[HSE] CaAl2Si2-type As2BaCd2: net spin moment = 0.0 μ_B/atom
[the free ion's multiplets] Yb2O3 in C2/m: theoretical free-ion effective moment per f ion at 300 K = 4.5 Bohr magnetons